[r²SCAN+rVV10] iodine-passivated Si(100)-2×1 surface with one iodine atom on each dimer atom, etch step (*Si)2(*SiI)SiI + HF(g) → (*Si)2SiIF + *SiHI (HF breaking the Si-Si dimer bond), periodic slab with a lateral area of 1.18 nm² (remark: includes the strain of a crowded layer; its k-points omit Γ, so the gap may be too wide): vacuum-referenced highest occupied eigenvalue of the slab prior to the step = -5.53 eV, lowest unoccupied level of the slab relative to the vacuum level before reaction = -4.13 eV
[r²SCAN+rVV10] α-cristobalite SiO2(101) with a single-silanol density of 4.9 nm⁻², reaction O-SiHCl2* + O → O-SiCl2* + OH (hydrogen abstraction by a radical; following O-H* + SiHCl3 → O-SiHCl2* + HCl; the grafted Si is bonded to one O of the surface), periodic cell with a 1.63 nm² cross section: position of the slab's highest filled level on the vacuum scale prior to the reaction step = -8.08 eV, slab LUMO energy relative to vacuum before the reaction step = -1.37 eV
[r²SCAN+rVV10] hydroxylated monoclinic HfO2(-111), with 2.3 terminal OH and 2.3 bridging OH per nm², reaction O-H* + Ge2H6 → O-GeH3* + GeH4 (first ligand exchange; GeH3 = germyl), 1.31 nm² cell: position of the slab's highest filled level on the vacuum scale prior to the reaction step = -7.02 eV, slab LUMO energy relative to vacuum before the reaction step = -2.18 eV, top of the slab's occupied states referenced to vacuum after the step once any gaseous product has left = -6.76 eV, vacuum-referenced LUMO level of the slab after the step and desorption of any gaseous product = -2.05 eV
[r²SCAN+rVV10] (10-10) surface of GaN with one NH2 group on each outermost gallium atom and one hydrogen atom on each outermost nitrogen atom, reaction N-H* + WF6 → N-WF5* + HF (first ligand exchange), periodic cell with a 0.99 nm² cross section: position of the slab's highest filled level on the vacuum scale prior to the reaction step = -5.08 eV, slab LUMO energy relative to vacuum before the reaction step = -2.52 eV
[r²SCAN+rVV10] β-Si3N4(0001) surface with 6.0 NH2/nm² and 6.0 NH/nm², reaction N-H* + GeF4 → N-GeF3* + HF (first ligand exchange), periodic cell with a 1.50 nm² cross section: position of the slab's highest filled level on the vacuum scale prior to the reaction step = -4.24 eV, slab LUMO energy relative to vacuum before the reaction step = -0.54 eV, change in outward dipole moment per cell from the initial surface to the transition state = -0.81 e Å
[r²SCAN+rVV10] Ge(111):H (1 H per top Ge), etch step (*Ge)SiH2Cl + H2O(g) → *GeH + SiH2Cl(OH)(g) (H2O breaking the last Si-Ge back bond), periodic slab with a lateral area of 1.25 nm² (remark: its k-points omit Γ, so the gap may be too wide): vacuum-referenced highest occupied eigenvalue of the slab prior to the step = -4.82 eV, lowest unoccupied level of the slab relative to the vacuum level before reaction = -3.33 eV, top of the slab's occupied states relative to vacuum at the end of the step, with any evolved gas removed = -4.69 eV
[r²SCAN+rVV10] amorphous Si2N2O with 1.7 NH2, 3.4 OH and 3.4 NH per nm², reaction NH2* + H2O → OH* + NH3 (surface group's replacement), 1.18 nm² cell (remark: its edge-sharing tetrahedra may be unusually reactive; one patch of a glass that a learned potential made): top of the slab's occupied states referenced to vacuum after the step once any gaseous product has left = -5.77 eV, vacuum-referenced LUMO level of the slab after the step and desorption of any gaseous product = -1.41 eV, post-step minus pre-step surface dipole moment per cell (outward positive, any released gas excluded) = -0.11 e Å
[r²SCAN+rVV10] otherwise uncovered AlN(10-10), reaction N2H4(g) + H* → N2H3* + H2(g) (exchange with a surface group; the molecule's H atom bonds to the surface group's H atom, and the rest of the molecule stays on the surface) at a surface Al atom, periodic cell with a 1.23 nm² cross section (remark: its k-points omit Γ, so the gap may be too wide): position of the slab's highest filled level on the vacuum scale prior to the reaction step = -5.87 eV, slab LUMO energy relative to vacuum before the reaction step = -2.54 eV, top of the slab's occupied states referenced to vacuum after the step once any gaseous product has left = -5.10 eV, vacuum-referenced LUMO level of the slab after the step and desorption of any gaseous product = -2.08 eV